Calculated properties

wurtzite AlN (P63mc), interstitial Zn, charge +2, no free-carrier scattering, 1e20 defects/cm³, averaged over directions; r2SCAN + T-matrix and Boltzmann transport (remark: this method missed its lab check on dopants that give free carriers; the defect's scattering is probably a little low); reduction of the lattice thermal conductivity at 300 K: 65 %; added thermal resistivity at 300 K: 5.3 m K/kW
3C-carborundum (F-43m), Mo_Si center, charge +2, no free-carrier scattering, 1e20 defects/cm³; r2SCAN + T-matrix and Boltzmann transport (remark: this method missed its lab check on dopants that give free carriers; the defect's scattering is probably a little low; may not be converged in the phonon mesh); reduction of the lattice thermal conductivity at 300 K: 60 %; added thermal resistivity at 300 K: 2.9 m K/kW
alpha-Al2O3 (R-3c), As on O's site, charge +5, As relaxed off the site, like an interstitial beside a vacancy, no free-carrier scattering, 1e20 defects/cm³, averaged over directions; HSE06 (partly with r2SCAN force constants) + T-matrix and Boltzmann transport (remark: the same calculation in r2SCAN missed its lab check on dopants that give free carriers; the defect's scattering is probably a little low; rough, as an atom is too loosely held to be harmonic); reduction of the lattice thermal conductivity at 300 K: 48 %; added thermal resistivity at 300 K: 25 m K/kW
monoclinic hafnium(IV) oxide (P2_1/c), P_O center, threefold O site, charge +5, P relaxed off the site, like an interstitial beside a vacancy, no free-carrier scattering, 1e20 defects/cm³, averaged over directions; PBEsol (partly with r2SCAN force constants) + T-matrix and Boltzmann transport (remark: the same calculation in r2SCAN missed its lab check on dopants that give free carriers; the defect's scattering is probably a little low; the host's anharmonic force constants fit less well than usual); reduction of the lattice thermal conductivity at 300 K: 34 %; added thermal resistivity at 300 K: 39 m K/kW
zinc blende aluminum monophosphide (F-43m), Y_Al center, neutral, 1e20 defects/cm³; r2SCAN + T-matrix and Boltzmann transport (remark: this method missed its lab check); reduction of the lattice thermal conductivity at 300 K: 59 %; added thermal resistivity at 300 K: 14 m K/kW
BN (F-43m), interstitial Fe, charge +2, no free-carrier scattering, 1e20 defects/cm³; HSE06 (partly with r2SCAN force constants) + T-matrix and Boltzmann transport (remark: the same calculation in r2SCAN missed its lab check on dopants that give free carriers; the defect's scattering is probably a little low; from a small supercell, whose images affect the defect strongly; rough, as a distortion around the defect is nearly unstable); reduction of the lattice thermal conductivity at 300 K: 77 %; added thermal resistivity at 300 K: 3.8 m K/kW
alpha-Ga2O3 (R-3c), Sb on Ga's site, charge +2, no free-carrier scattering, 1e20 defects/cm³, averaged over directions; HSE06 (partly with r2SCAN force constants) + T-matrix and Boltzmann transport (remark: the same calculation in r2SCAN missed its lab check on dopants that give free carriers; the defect's scattering is probably a little low); reduction of the lattice thermal conductivity at 300 K: 6.2 %; added thermal resistivity at 300 K: 4.5 m K/kW
wurtzite beryllium monoxide (P6_3mc), Cr_Be center, charge -1, 5 unpaired electrons, no free-carrier scattering, 1e20 defects/cm³, averaged over directions; r2SCAN + T-matrix and Boltzmann transport (remark: this method missed its lab check on dopants that give free carriers; the defect's scattering is probably a little low; leaves out scattering by the defect's spin or reorientation); reduction of the lattice thermal conductivity at 300 K: 59 %; added thermal resistivity at 300 K: 4.0 m K/kW
zinc blende GeSi, Mg_Ge center, ordered model, neutral, 2 unpaired electrons, 1e20 defects/cm³; PBEsol (partly with r2SCAN force constants) + T-matrix and Boltzmann transport (remark: the same calculation in r2SCAN missed its lab check; leaves out scattering by the defect's spin or reorientation; the change in the bonds probably reaches beyond the atoms calculated; rough, as its electronic state depends on the k-points; the real, disordered material conducts heat much less well); reduction of the lattice thermal conductivity at 300 K: 64 %; added thermal resistivity at 300 K: 17 m K/kW
indium monophosphide (InP), Pb_In center, charge +1, no free-carrier scattering, 1e20 defects/cm³; r2SCAN + T-matrix and Boltzmann transport (remark: this method missed its lab check on dopants that give free carriers; the defect's scattering is probably a little low); reduction of the lattice thermal conductivity at 300 K: 56 %; added thermal resistivity at 300 K: 20 m K/kW
diamond (carbon), Pd_C center, charge +2, no free-carrier scattering, 1e20 defects/cm³; r2SCAN + T-matrix and Boltzmann transport (remark: this method missed its lab check on dopants that give free carriers); reduction of the lattice thermal conductivity at 300 K: 77 %; added thermal resistivity at 300 K: 1.4 m K/kW
zinc blende boron monoarsenide, P_B center, charge +1, 1 unpaired electron, no free-carrier scattering, 1e20 defects/cm³; PBEsol (partly with r2SCAN force constants) + T-matrix and Boltzmann transport (remark: the same calculation in r2SCAN missed its lab check on dopants that give free carriers; leaves out scattering by the defect's spin or reorientation; rough, as its electronic state depends on the k-points); reduction of the lattice thermal conductivity at 300 K: 89 %; added thermal resistivity at 300 K: 6.5 m K/kW
zinc blende boron monophosphide, O_i center, neutral, 1e20 defects/cm³; HSE06 (partly with r2SCAN force constants) + T-matrix and Boltzmann transport (remark: the same calculation in r2SCAN missed its lab check; from a small supercell, whose images affect the defect strongly); reduction of the lattice thermal conductivity at 300 K: 54 %; added thermal resistivity at 300 K: 2.2 m K/kW
zinc-blende GaP (F-43m), W on Ga's site, charge +1, 2 unpaired electrons, no free-carrier scattering, 1e20 defects/cm³; r2SCAN + T-matrix and Boltzmann transport (remark: this method missed its lab check on dopants that give free carriers; the defect's scattering is probably a little low; leaves out scattering by the defect's spin or reorientation); reduction of the lattice thermal conductivity at 300 K: 65 %; added thermal resistivity at 300 K: 18 m K/kW
indium mononitride (InN), As_In center, charge +2, no free-carrier scattering, 1e20 defects/cm³, averaged over directions; PBEsol (partly with r2SCAN force constants) + T-matrix and Boltzmann transport (remark: the same calculation in r2SCAN missed its lab check on dopants that give free carriers; the defect's scattering is probably a little low; the host's gap nearly or wholly closes in this functional); reduction of the lattice thermal conductivity at 300 K: 45 %; added thermal resistivity at 300 K: 7.4 m K/kW
germanium (Ge), Sn_Ge center, neutral, 1e20 defects/cm³; HSE06 (partly with r2SCAN force constants) + T-matrix and Boltzmann transport (remark: the same calculation in r2SCAN missed its lab check); reduction of the lattice thermal conductivity at 300 K: 20 %; added thermal resistivity at 300 K: 3.7 m K/kW